{"formula": "Ba-Au-Sn compound BaAuSn3", "sg": "I4mm", "xc": "r²SCAN", "Ba 5d projected DOS at the Fermi level (states/eV per Ba atom)": 0.15, "Au 5d projected DOS at the Fermi level (states/eV per Au atom)": 0.047, "Sn 5s projected DOS at the Fermi level (states/eV per Sn atom)": 0.040, "Sn 5p projected DOS at the Fermi level (states/eV per Sn atom)": 0.25}